Computed values

crystal & space group & system & theory & result \\
\hline
AlB2-type ZrB₂ & P6/mmm & Cu_Zr center, x_Cu = 12.5% & vdW-DF2 & density of states within about 0.4 eV of the Fermi level 0.168 states/eV per atom \\
Zr₃O & R-3c & - & SCAN & density of states within about 0.4 eV of the Fermi level 0.543 states/eV per atom \\
Sr₄CaAl₉ & R-3m & Ca_Sr× center (14-fold site), supercell size: 28 atoms & PBEsol & density of states within about 0.4 eV of the Fermi level 0.462 states/eV per atom \\
Sc₃MoN₄ & P2/c & - & r2SCAN+SOC & density of states within about 0.4 eV of the Fermi level 0.185 states/eV per atom \\
B8 AlAs & - & Bi substitutional on Al, Bi doping level: 12.5% & v2-sregTM & density of states within about 0.4 eV of the Fermi level 0.208 states/eV per atom \\
CrNi₂Rh & P4/mmm & - & PBEsol & density of states within about 0.4 eV of the Fermi level 1.218 states/eV per atom; spin polarisation near the Fermi level 52.53 %; largest spin moment on one atom 1.800 μB \\
PtNi₃CuAl₃ & P4mm & Ag_Pt center, substituted fraction x = 1/4 & HSE06 & density of states within about 0.4 eV of the Fermi level 0.277 states/eV per atom \\
Ti₄Cr₂C₃N₃ & P3m1 & Ti_Cr× center (next to 3 C and 3 N), supercell size: 48 atoms & r2SCAN & density of states within about 0.4 eV of the Fermi level 0.214 states/eV per atom; spin polarisation near the Fermi level -24.15 %; net spin moment of the cell 16.34 μB; largest spin moment on one atom 2.428 μB \\